Computed values

Within a dielectric-dependent hybrid with spin–orbit coupling, the β-(Al0.125Ga0.875)2O3/β-(Al0.75In0.25)2O3 interface, pseudomorphic on β-(Al0.125Ga0.875)2O3(010) (remark: this method failed a lab check: barrier for holes) is found to have a hole barrier from the first layer into the second of 0.255 eV.
Within a dielectric-dependent hybrid with spin–orbit coupling, the β-(Al0.25Ga0.75)2O3/β-(Al0.75Ga0.25)2O3 interface, pseudomorphic on β-Al0.25Ga1.75O3(010) (remark: this method failed a lab check: barrier for holes) is found to have a hole barrier from the first layer into the second of 0.199 eV.
Within HSE06 with spin–orbit coupling, the ZnCdS (50% Zn)/AlP interface, pseudomorphic on GaAs0.25P0.75(110) is found to have a hole barrier from the first layer into the second of -0.525 eV, a calculated first layer's gap of 2.57 eV and a calculated second layer's gap of 2.23 eV.
Zn0.9375Mg0.0625Se/AlAs0.25P0.75 on GaAs0.4375P0.5625(110) was studied in HSE06 with spin–orbit coupling, where its hole barrier from the first layer into the second equals -0.110 eV, its calculated first layer's gap equals 2.37 eV and its calculated second layer's gap equals 2.11 eV.
Within a dielectric-dependent hybrid with spin–orbit coupling, the PbSnO3/Ba0.5Pb0.5HfO3 interface, pseudomorphic on Ba0.5Pb0.5HfO3(001) is found to have a hole barrier from the first layer into the second of 0.0205 eV, a calculated first layer's gap of 2.95 eV and a calculated second layer's gap of 4.49 eV.
Within HSE06 with spin–orbit coupling, the ZnO/Mg0.25Cd0.25Zn0.5O interface, pseudomorphic on Cd0.25Zn0.75O(0001) (remark: this method failed a lab check: barrier for holes) is found to have a hole barrier from the first layer into the second of 0.117 eV.
Within a dielectric-dependent hybrid with spin–orbit coupling, the AgNbO3/NaSbO3 interface, pseudomorphic on LSAT(001) is found to have a hole barrier from the first layer into the second of 1.85 eV, a calculated first layer's gap of 2.04 eV and a calculated second layer's gap of 3.63 eV.
Within HSE06 with spin–orbit coupling, the InGaN (37.5% In)/InAlN (37.5% In) interface, pseudomorphic on In0.375Ga0.625N(10−10) (remark: this method failed a lab check: barrier for holes) is found to have a hole barrier from the first layer into the second of 0.200 eV.
InP/Zn0.1875Mg0.8125Se on InP(110) was studied in HSE06 with spin–orbit coupling, where its hole barrier from the first layer into the second equals 1.20 eV, its calculated first layer's gap equals 1.38 eV and its calculated second layer's gap equals 3.21 eV.
β-Al0.25Ga1.75O3/β-Al0.75Ga1.25O3 on β-Al0.75Ga1.25O3(−201) was studied in a dielectric-dependent hybrid with spin–orbit coupling (remark: this method failed a lab check: barrier for holes), where its hole barrier from the first layer into the second equals 0.117 eV.
the Ge/Al0.5625Ga0.4375As0.625P0.375 interface, pseudomorphic on GaAs(110) was studied in HSE06 with spin–orbit coupling, where its hole barrier from the first layer into the second equals 1.07 eV, its calculated first layer's gap equals 0.711 eV and its calculated second layer's gap equals 1.97 eV.
Within HSE06 with spin–orbit coupling, the GaN/AlN interface, pseudomorphic on Al0.5Ga0.5N(0001) (remark: this method failed a lab check: barrier for holes) is found to have a hole barrier from the first layer into the second of 0.682 eV. Experimentally, the interface of GaN with AlN has a valence band offset of 0.8 eV (in size, along [0001]).
ZnO/Cd0.0625Zn0.9375O on Cd0.0625Zn0.9375O(10−10) was studied in HSE06 with spin–orbit coupling (remark: this method failed a lab check: barrier for holes), where its hole barrier from the first layer into the second equals 0.0125 eV.
In0.25Ga0.75N/Al0.5Ga0.5N on GaN(0001) was studied in HSE06 with spin–orbit coupling (remark: this method failed a lab check: barrier for holes), where its hole barrier from the first layer into the second equals 0.600 eV.
Within a dielectric-dependent hybrid with spin–orbit coupling, the AgTaO3/NaSbO3 interface, pseudomorphic on LaAl0.75Ga0.25O3(001) is found to have a hole barrier from the first layer into the second of 1.87 eV, a calculated first layer's gap of 2.93 eV and a calculated second layer's gap of 3.94 eV.
Within HSE06 with spin–orbit coupling, the GaN/AlGaN (75% Al) interface, pseudomorphic on GaN(0001) (remark: this method failed a lab check: barrier for holes) is found to have a hole barrier from the first layer into the second of 0.426 eV.
In0.0625Al0.9375N/AlN on GaN(0001) was studied in HSE06 with spin–orbit coupling (remark: this method failed a lab check: barrier for holes), where its hole barrier from the first layer into the second equals -0.0461 eV.
the PbHf0.25Ge0.75O3/NaSbO3 interface, pseudomorphic on SrGeO3(001) was studied in a dielectric-dependent hybrid with spin–orbit coupling, where its hole barrier from the first layer into the second equals 1.98 eV, its calculated first layer's gap equals 3.05 eV and its calculated second layer's gap equals 4.03 eV.
Ge/AlAs0.5625P0.4375 on GaAs(110) was studied in HSE06 with spin–orbit coupling, where its hole barrier from the first layer into the second equals 1.40 eV, its calculated first layer's gap equals 0.711 eV and its calculated second layer's gap equals 1.99 eV.
Within a dielectric-dependent hybrid with spin–orbit coupling, CaSnO3/Ba0.5Pb0.5SnO3 on KTaO3(001) is found to have a hole barrier from the first layer into the second of -0.927 eV, a calculated first layer's gap of 4.83 eV and a calculated second layer's gap of 3.16 eV.
Within HSE06 with spin–orbit coupling, the InGaAs (37.5% In)/In0.5625Al0.3125Ga0.125P interface, pseudomorphic on In0.125Ga0.875As(001) is found to have a hole barrier from the first layer into the second of 0.727 eV and a calculated first layer's gap of 0.792 eV.
the β-Al0.25In0.25Ga1.5O3/β-Al0.5In0.5GaO3 interface, pseudomorphic on β-Ga2O3(010) was studied in a dielectric-dependent hybrid with spin–orbit coupling (remark: this method failed a lab check: barrier for holes), where its hole barrier from the first layer into the second equals -0.205 eV.
ZnO/Mg0.375Zn0.625O on Cd0.25Zn0.75O(0001) was studied in HSE06 with spin–orbit coupling (remark: this method failed a lab check: barrier for holes), where its hole barrier from the first layer into the second equals 0.251 eV.
Within HSE06 with spin–orbit coupling, In0.375Al0.625P0.9375Sb0.0625/Ge on GaAs(110) is found to have a hole barrier from the first layer into the second of -1.12 eV, a calculated first layer's gap of 1.91 eV and a calculated second layer's gap of 0.711 eV.